DFT results

At the HSE06 hybrid DFT level, an O vacancy decorated with 2 H atoms in the interfacial region of HfO2 on Ge(001) (0.4 Å inside the amorphous HfO2 layer from interface 1, the top (001) Ge face) (remark: one site in one model; includes a wider rearrangement of the stack; the carrier is trapped on other atoms nearby; not checked against measurements) shows a binding energy (positive if bound) relative to 2 free H atoms (charge +1 before and after) of 5.89 eV.
At the HSE06 hybrid DFT level, a (V_O + 2H) defect near the interface of orthorhombic Hf0.5Zr0.5O2(100) on an amorphous SiO2 layer (depth into orthorhombic Hf0.5Zr0.5O2 from interface 1: 0.3 Å) (remark: one site in one model; its depth differs with its charge; not checked against measurements) shows a binding energy (positive if bound) relative to 2 free H atoms (charge +2 before and after) of 4.92 eV.
At the HSE06 hybrid DFT level, missing O atom with 2 H atoms added, near the boundary of amorphous Al2O3 on amorphous SiO2 (2.6 Å from interface 1 on the amorphous Al2O3 side) (remark: one site in one model; not checked against measurements) shows a binding energy (positive if bound) relative to 2 free H atoms (charge 0 before and after) of 5.99 eV and a binding energy (positive if bound) relative to 2 free H atoms (Fermi level at the CBM of amorphous Al2O3) of 5.99 eV.
At the HSE06 hybrid DFT level, an O vacancy with 2 H atoms added near the interface between amorphous SiO2 and β-Ga2O3(-201) (1.0 Å inside β-phase Ga2O3 from interface #1) (remark: one site in one model; not checked against measurements) shows a binding energy (positive if bound) relative to 2 free H atoms (charge +1 before and after) of 5.75 eV, a binding energy (positive if bound) relative to 2 free H atoms (charge 0 before and after) of 4.62 eV and a binding energy (positive if bound) relative to 2 free H atoms (Fermi level at the CBM of β-Ga2O3) of 4.62 eV.
According to HSE06 hybrid DFT, defect complex V_O + 2 H near the heterointerface of a monoclinic HfO2(001) film on amorphous SiO2 (2.0 Å from interface 1 on the amorphous SiO2 side) (remark: one site in one model; a nearby site is lower; a lower state of another sort isn't counted; not checked against measurements) has a binding energy (positive if bound) relative to 2 free H atoms (charge 0 before and after) of 4.91 eV and a binding energy (positive if bound) relative to 2 free H atoms (Fermi level at the CBM of monoclinic HfO2) of 4.91 eV.
According to HSE06 hybrid DFT, an N vacancy with added 2 H near the interface of pseudomorphic Al0.25Ga0.75N on GaN(0001) (1.6 Å into the GaN from interface 1, the Ga face, (0001), of GaN against Al0.25Ga0.75N) (remark: one site in one model; its depth differs with its charge; not checked against measurements) has a binding energy (positive if bound) relative to 2 free H atoms (charge +2 before and after) of 3.59 eV.
At the HSE06 hybrid DFT level, missing O atom with 2 H atoms added, near the boundary of amorphous La2O3 on amorphous SiO2 (1.8 Å from interface 1 on the amorphous La2O3 side) (remark: one site in one model; not checked against measurements) shows a binding energy (positive if bound) relative to 2 free H atoms (charge 0 before and after) of 6.88 eV and a binding energy (positive if bound) relative to 2 free H atoms (Fermi level at the CBM of amorphous La2O3) of 6.88 eV.
At the r2SCAN meta-GGA level, missing O atom with 2 H atoms added, near the boundary of amorphous ZrO2 on amorphous Al2O3 (0.1 Å from interface 1 on the amorphous Al2O3 side) (remark: one site in one model; the defect moves or rebonds away from this site; a lower structure may be missing; a nearby site is lower; a lower state of another sort isn't counted; not checked against measurements) shows a binding energy (positive if bound) relative to 2 free H atoms (charge +2 before and after) of 3.21 eV.